First-principles data

compound & symmetry & method & result \\
\hline
Pd$_6$SiY$_2$ & R-3m, No. 166 & PET-MAD-S 1.6 (machine-learned potential) & second-order elastic constant C$_{44}$ 40.83 GPa; highest zone-center phonon frequency of the computed cell 432.5 cm⁻¹; Poisson's ratio (Voigt–Reuss–Hill average) 0.360; longitudinal sound speed in the polycrystalline material 4.632 km/s; v$_t$ (polycrystal) 2.163 km/s; Debye characteristic temperature from elastic data 279.1 K \\
ordered InAs$_{0.4}$Sb$_{0.6}$ & R-3m, No. 166 & MACE-MPA-0 (machine-learned potential) & second-order elastic constant C$_{44}$ 30.91 GPa; Poisson's ratio (Voigt–Reuss–Hill average) 0.332; longitudinal sound speed in the polycrystalline material 3.320 km/s; v$_t$ (polycrystal) 1.667 km/s; Debye characteristic temperature from elastic data 186.6 K \\
Br$_6$PbRbTl & P312, No. 149 & PET-OMAD-S (machine-learned potential) & second-order elastic constant C$_{44}$ 6.09 GPa; Poisson's ratio (Voigt–Reuss–Hill average) 0.349; longitudinal sound speed in the polycrystalline material 1.907 km/s; v$_t$ (polycrystal) 0.919 km/s; Debye characteristic temperature from elastic data 90.54 K \\
ZrIr2Cu & P4/mmm & SevenNet-0 (machine-learned potential) & second-order elastic constant C$_{44}$ 50.89 GPa; Poisson's ratio (Voigt–Reuss–Hill average) 0.388 \\
Zn4Se3Te & I-42m & SevenNet-l3i5 (machine-learned potential) & second-order elastic constant C$_{44}$ 28.12 GPa; Poisson's ratio (Voigt–Reuss–Hill average) 0.338; longitudinal sound speed in the polycrystalline material 3.905 km/s; v$_t$ (polycrystal) 1.933 km/s; Debye characteristic temperature from elastic data 220.9 K \\
Ag$_2$CoCu$_2$ & I4/mmm, No. 139 & EAM (force field) & second-order elastic constant C$_{44}$ 60.17 GPa; Poisson's ratio (Voigt–Reuss–Hill average) 0.361; longitudinal sound speed in the polycrystalline material 4.226 km/s; v$_t$ (polycrystal) 1.970 km/s; Debye characteristic temperature from elastic data 272.7 K \\
Co$_6$CuNi$_7$ & P3m1, No. 156 & PET-OMat-S (machine-learned potential) & second-order elastic constant C$_{44}$ 67.89 GPa; Poisson's ratio (Voigt–Reuss–Hill average) 0.294 \\
Cs2LiAgBr3Cl & P4mm & PBEsol & second-order elastic constant C$_{44}$ 3.79 GPa; highest zone-center phonon frequency of the computed cell 385.0 cm⁻¹; median photon energy of the optical transitions 7.999 eV; Poisson's ratio (Voigt–Reuss–Hill average) 0.361 \\
CrN$_2$TiW$_2$ & P4mm, No. 99 & MACE-MPA-0 (machine-learned potential) & second-order elastic constant C$_{44}$ 96.74 GPa; Poisson's ratio (Voigt–Reuss–Hill average) 0.330; longitudinal sound speed in the polycrystalline material 5.898 km/s; v$_t$ (polycrystal) 2.969 km/s; Debye characteristic temperature from elastic data 442.8 K \\
AsHfRh & P-62m, No. 189 & PET-MAD-S 1.6 (machine-learned potential) & second-order elastic constant C$_{44}$ 77.73 GPa; Poisson's ratio (Voigt–Reuss–Hill average) 0.315; longitudinal sound speed in the polycrystalline material 4.668 km/s; v$_t$ (polycrystal) 2.427 km/s; Debye characteristic temperature from elastic data 319.8 K \\
Ca$_4$Mg$_3$ & R-3, No. 148 & MEAM (force field) & second-order elastic constant C$_{44}$ 15.01 GPa; Poisson's ratio (Voigt–Reuss–Hill average) 0.256; longitudinal sound speed in the polycrystalline material 5.434 km/s; v$_t$ (polycrystal) 3.112 km/s; Debye characteristic temperature from elastic data 324.2 K \\
BaMg$_2$O$_8$P$_2$ & R-3, No. 148 & SevenNet-l3i5 (machine-learned potential) & second-order elastic constant C$_{44}$ 39.41 GPa; Poisson's ratio (Voigt–Reuss–Hill average) 0.223 \\